DFT results

compound & space group & system & functional & remark & result \\
\hline
Cd$_2$SnGeP$_4$ & I$\bar{4}$, No. 82 & +3.6% biaxial strain in the (100) plane, other dimensions held & OFR2 & - & energy relative to the unstrained structure 26.47 meV/atom; mean in-plane normal stress in the tension-positive convention 4.665 GPa \\
CdHgSTe & R3m, No. 160 & -3.6% biaxial strain in the (10-10) plane & HISS & - & calculated direct gap E$_g$,dir 0.166 eV; energy relative to the unstrained structure 19.92 meV/atom; mean in-plane normal stress in the tension-positive convention -2.949 GPa \\
AuCuIn4 & P4/mmm & - & PET-MAD-S 1.6 (machine-learned potential) & - & elastic modulus C$_{44}$ 24.52 GPa; ν (Hill average) 0.348; isotropic aggregate V$_P$ 3.194 km/s; S-wave velocity of the polycrystalline material 1.543 km/s; elastic-constant Debye temperature T$_D$ 183.3 K \\
TiV$_2$WN$_4$ & P3m1, No. 156 & on the lattice of TiTa2WN4 & HSE06 & - & calculated bandgap 0.00 eV \\
La$_2$AlSi$_2$ & Immm, No. 71 & - & LDA & - & calculated bandgap 0.00 eV \\
BaMn$_2$Bi$_2$ & I4/mmm, No. 139 & at 2 GPa & r2SCAN & without LO-TO splitting & ω$_{max}$(Γ) 193 cm^-1 \\
Sr$_2$Y$_2$AgAuSe$_6$ & Amm2, No. 38 & - & PBEsol & without LO-TO splitting & ω$_{max}$(Γ) 191 cm^-1 \\
NaSr$_2$LaS$_4$ & P2/m, No. 10 & - & PBEsol & - & atomic volume 25.6 Å³/atom \\